1. CdZn2S3 (space group Cc): HSE calculated band gap 2.78 eV